Computed values

ordered Hf0.5Zr0.5SiO4 [I-4m2], (110) in-plane biaxial strain of +2%
functional: HSE06@PBE
calculated lowest direct bandgap: 7.298 eV

W3VO8 [Cmmm]
functional: PBE
remark: doubtful
enthalpy of formation: -2.02 eV atom⁻¹

MgMnTe2 [R3m]
functional: PBE
remark: not the ground state
m_e*: 3.21 m₀

InGaAl2N4 [P-42m], at 7.5 GPa
functional: MACE-MPA-0+D3(BJ) (machine-learned potential)
remark: without LO-TO splitting
maximum zone-center phonon frequency (no LO-TO splitting): 715 cm⁻¹